We ran HSE06 hybrid DFT on Tl2ZrSe3(010) (No. 11) (slab thickness = 6.0 Å) and found that its surface energy is 0.31 J/m2.
When Mg2Y6C(001) (No. 12) (slab thickness = 5.7 Å) is calculated with DFT (PBEsol), the mean distance to the nearest neighbour is 2.577 Å, the distance between the film's outermost nuclei is 2.808 Å and the shortest distance between two atoms is 2.371 Å.
When Ga2SSeTe(010) (No. 9) (slab thickness = 13.7 Å) is calculated with HSE06 hybrid DFT, the electron affinity is 4.24 eV.
When the (110) surface of CdHgS2 (I-42d) (4.1 Å film) is calculated with HSE06 hybrid DFT, the ionization energy is 6.29 eV.
We ran r2SCAN meta-GGA on MgPt2Pd8 (P-1) and found that its lattice constant a is 3.933 Å, its lattice constant b is 6.164 Å and its lattice constant c is 7.324 Å.
We ran HSE06 hybrid DFT on substitutional Cd on the Pt site in L12 Pt3In (No. 221) (sublattice concentration 1/24) and found that its substitution energy is -0.28 eV.
We ran r2SCAN+SOC on Si substituting for As (6-fold site) in SrCaZnAs2 (Cmc21) (1 in 12) and found that its substitution energy is 2.46 eV.
When TiCu3(10-10) (No. 194) (slab thickness = 9.2 Å) is calculated with optB86b-vdW (remark: doubtful: it includes the strain energy of another functional's geometry), the surface energy is 1.79 J/m2.
We ran bond-order (force field) on Cd6TeSe5 (No. 1) and found that its bulk modulus is 60 GPa.
We ran DFT (PBEsol) on a neutral Al-on-Cu antisite (next to 8 Al and 3 Cu) in Ni2Cu4Al9 (P-3m1) (45-atom cell) and found that its density of states within about 0.4 eV of the Fermi level is 0.274 states/eV per atom.
We ran r2SCAN+SOC on the (10-10) surface of Ti2NSb (P63/mmc) (13.9 Å film) and found that its density of states within about 0.2 eV of the Fermi level is 0.693 states/eV per atom.
When Cu2HgGeS3Te(010) (No. 8) (slab thickness = 11.9 Å) is calculated with HISS+SOC, the ionization energy is 6.43 eV.
We ran r2SCAN meta-GGA on CaLaAuZn(110) (No. 216) (slab thickness = 7.7 Å) and found that its mean distance to the nearest neighbour is 3.086 Å, its distance between the film's outermost nuclei is 5.343 Å and its shortest distance between two atoms is 2.936 Å.
When Mg14YMn (P-6m2) is calculated with BEEF-vdW, the density of states within about 0.4 eV of the Fermi level is 0.567 states/eV per atom, the spin polarisation near the Fermi level is -14.57 % and the largest spin moment on one atom is 3.872 μB.
We ran HSE06 hybrid DFT on In5N3P2(11-20) (No. 160) (slab thickness = 5.6 Å) and found that its electron affinity is 4.36 eV.
We ran r2SCAN+rVV10 on the (10-10) surface of Ni2Cu7 (P-31m) (7.5 Å film) and found that its surface energy is 2.44 J/m2.
We ran DFT (PBEsol) on NiCu(001) (No. 141) (slab thickness = 5.2 Å) and found that its mean distance to the nearest neighbour is 2.442 Å, its distance between the film's outermost nuclei is 3.505 Å and its shortest distance between two atoms is 2.421 Å.
We ran DFT (PBEsol) on Pt substituting for Pd (site 2 of 2) in Pd2Al (Pnma) (1 in 16) and found that its density of states within about 0.4 eV of the Fermi level is 0.357 states/eV per atom.
We ran SOGGA on a (10-10)-oriented slab of Sr2Zn6Ga3 (film thickness ~13 Å, plane indexed on the ordered lattice) and found that its density of states within about 0.2 eV of the Fermi level is 0.425 states/eV per atom.
When the (11-20) surface of Mg2CdHgSe4 (P3m1) (6.4 Å film) is calculated with N12, the electron affinity is 3.67 eV.
We ran r2SCAN meta-GGA on substitutional Hf on the Sc site in ScIn2N3 (No. 164) (sublattice concentration 1/4) (remark: doubtful) and found that its substitution energy is 1.28 eV.
We ran r2SCAN meta-GGA on RuRhNi2 (No. 119) and found that its lattice constant a is 3.594 Å, its lattice constant c is 7.465 Å, its density is 11.07 g/cm³, its mean distance to the nearest neighbour is 2.541 Å and its shortest distance between two atoms is 2.541 Å.
We ran HISS on Fe3Pt(100) (No. 139) (slab thickness = 5.5 Å) (remark: doubtful: it includes the strain energy of another functional's geometry) and found that its surface energy is 1.69 J/m2.
We ran mBEEF on the (110) surface of Au3In2Bi2 (C2/m) (8.1 Å film) and found that its density of states within about 0.2 eV of the Fermi level is 0.473 states/eV per atom.
When Hf5ZrB3N2 (No. 1) is calculated with PET-OMat-S (machine-learned potential), the transverse speed of sound in a polycrystal is 3.192 km/s and the elastic Debye temperature is 433.5 K.
When CaFeNiSi2(100) (No. 119) (slab thickness = 5.8 Å) is calculated with r2SCAN meta-GGA, the density of states within about 0.2 eV of the Fermi level is 0.552 states/eV per atom, the spin polarisation near the Fermi level is -2.82 % and the largest spin moment on one atom is 2.489 μB.
When IrPTe (No. 14) is calculated with optPBE-vdW, the bulk modulus is 134 GPa.
When TaNb2MoAs4 (No. 1) is calculated with r2SCAN meta-GGA, the bulk modulus is 181 GPa.
We ran r2SCAN meta-GGA on substitutional Cu on the Pd site (site 3 of 4) in Cr2MnPd9 (No. 123) (sublattice concentration 1/36) and found that its substitution energy is 0.00 eV.
When a neutral Ge-on-Sn antisite defect in SnPtGe (No. 216) (pure-element reservoirs, 24-atom supercell) is calculated with AM05 (remark: doubtful: it includes the strain energy of another functional's geometry), the defect formation energy is 0.20 eV.
When the (001) surface of Ti2MoGe2Si4 (C222) (19.6 Å film) is calculated with HSE06 hybrid DFT (remark: doubtful: it includes the strain energy of another functional's geometry), the surface energy is 2.29 J/m2.
When a neutral S-site vacancy in ordered YTe0.5S0.5 (No. 194) (pure-element reservoirs, 32-atom supercell) is calculated with r2SCAN+SOC (remark: doubtful: it includes the strain energy of another functional's geometry), the defect formation energy is 5.24 eV.